{"formula": "CdZn3S2Te2", "sg": "R3m", "xc": "vdW-DF3-opt1", "average volume per atom [Å^3/atom]": 25}
{"formula": "Ba2Sr2Zn4Si3Ge", "sg": "I4mm", "xc": "HSE06", "average volume per atom [Å^3/atom]": 25}
{"formula": "LaSeO3Cl", "sg": "P21/m", "xc": "r2SCAN", "computed bandgap [eV]": 5.1}
{"formula": "AgInS2O8", "sg": "C2/m", "xc": "r2SCAN", "heat of formation [eV atom⁻¹]": -1.4}
{"formula": "HfMoS4", "sg": "R3m", "xc": "r2SCAN+D3(BJ)", "crystallographic density Dx [g cm⁻³]": 5.640, "mean nearest-neighbour distance [Å]": 2.477, "a-axis length [Å]": 3.347, "unit-cell edge length c [Å]": 36.66, "⟨dNN⟩ (Hf site, 6-fold coordination) [Å]": 2.508}
{"formula": "SnGe4Si", "sg": "P3m1", "xc": "PET-OMAD-S (machine-learned potential)", "Hill-averaged shear modulus GH [GPa]": 32.00, "polycrystalline Young's modulus (Hill) [GPa]": 81.77, "elastic stiffness coefficient c11 [GPa]": 108.6, "elastic stiffness coefficient c12 [GPa]": 37.85, "elastic stiffness coefficient c13 [GPa]": 34.70, "elastic stiffness coefficient c33 [GPa]": 119.8}
{"formula": "CaAgZnSi2", "sg": "I-4m2", "xc": "PBEsol", "heat of formation [eV atom⁻¹]": -0.4}
{"formula": "Ba2CaLaSb2", "sg": "P-4m2", "xc": "r2SCAN-L", "average volume per atom [Å^3/atom]": 38}